1. CsK2Co3Se6 (No. 12): PET-OMat-S (machine-learned potential) bulk modulus 49 GPa
2. Al5P2AsSb2 (No. 160): r2SCAN lowest optical phonon at the zone centre (negative if imaginary) 44.45 cm⁻¹, mean lattice thermal conductivity at 300 K 30.55 W/(m K), lattice thermal conductivity across the c axis at 300 K 37.39 W/(m K), mean lattice thermal conductivity at 300 K with a single isotope of each element 31.01 W/(m K)
3. CdInSbTe (R3m): r²SCANh calculated smallest direct gap 0.894 eV
4. CdMg4S4Se (No. 119), -4.5% biaxial strain in the (110) plane: PBEsol+D3 volume 22.7 Å³/atom
5. H2MgO2 (No. 8): PBEsol calculated band gap 4.38 eV
6. Lu2PdAg (No. 123): MS1 (remark: doubtful) mean Fermi velocity 5.966 10⁵ m/s
7. Ti2CSi (P63/mmc), +0.5% biaxial strain in the (0001) plane: HISS energy relative to the unstrained cell 0.798 meV/atom, mean in-plane stress, positive in tension 1.995 GPa
8. Pt2Cu5Ni (No. 139): HSE06 (remark: doubtful: a missing or small moment may come from starting with too little spin, or none) volume 12.6 Å³/atom
9. LaHCl2 (No. 160): BLYP+D3 volume 22.6 Å³/atom
10. TaV2N3 (No. 123), on the lattice of TaNb2N3: r2SCAN calculated band gap 0.00 eV
11. YNbO4 (P2/c): r2SCAN static dielectric constant 16.6
12. CaScLi2Ga2 (No. 164), +4.5% biaxial strain in the (0001) plane: r2SCAN volume 22.2 Å³/atom
13. MgHgGe2As4 (No. 82), +2.4% uniaxial strain along [001]: r2SCAN lattice constant a 5.914 Å, lattice constant c 11.51 Å, density 5.526 g/cm³, mean distance to the nearest neighbour 2.496 Å, shortest distance from As to its first shell of neighbours 2.450 Å, longest distance from As to its first shell of neighbours 2.654 Å
14. GeBi4STe6 (P-3m1): optPBE-vdW volume 33.7 Å³/atom
15. CaSbO2Cl (No. 11): r²SCAN+D3(BJ) static dielectric constant 12.1
16. SrPdP (No. 109), -1.5% uniaxial strain along [100]: LDA volume 20.4 Å³/atom